| crystal | space group | functional | energy above competing phases [meV/atom] |
|---|---|---|---|
| Na3Li3Lu4O9 (sodium lithium lutetium oxide) | No. 11 | hybrid DFT (HSE06) | 29 |
| (OF2)(PF5) | No. 2 | r2SCAN+rVV10 | 36 |
| FeGaRh2O6 | R3 | r2SCAN+U | 21 |
| cinnabar HgTe | P3121 | DFT (r2SCAN) | 35 |